Computed values

We ran r2SCAN+U on Tl3Cd2NiF9 (space group P-3m1) and found that its m*_DOS (electrons) is 1.3 m0, its effective density of states for electrons at T = 300 K is 3.6e+19 per cm³, its ΔE to next CB (same spin) is 0.44 eV, its effective mass of holes is 2.9 m0, its hole density-of-states effective mass is 5.5 m0 and its NV (300 K) is 3.3e+20 per cm³.

When Ta3NbW2 (space group P4/mmm) is calculated with r²SCAN, the optical dielectric constant (real part, 633 nm) is -3.1 and the Im(ε) at 633 nm is 17.

When SrAu2Ga (space group Pnma) is calculated with r²SCAN, the L* is 79, the CIE a* is 2, the CIE 1976 b* coordinate is -1 and the C*ab is 2.

We ran r²SCAN on Co2Ni5Pt2 (space group C2/m) and found that its D(EF) with spin-orbit interaction is 0.95 per eV per atom and its cohesive energy with SOC is 4.76 eV atom⁻¹.